DFT results

According to optB88-vdW//rev-vdW-DF2, RuF₅* + AlH₂* → RuF₄* + AlH₂F* on RuAl(110) (Al/Ru termination) (remark: this method puts whole depositions too far uphill) has a reaction energy with each species adsorbed separately of -2.51 eV.
At the r²SCAN+rVV10//rev-vdW-DF2 level, Al(N(CH₃)₂)2(ads) + CuCl(ads) → Al(N(CH₃)₂)2Cl(ads) + Cu(ads) on θ-CuAl₂(101) with mixed Al/Cu termination (remark: this method puts whole depositions too far uphill) shows a reaction energy with each species adsorbed separately of -0.64 eV.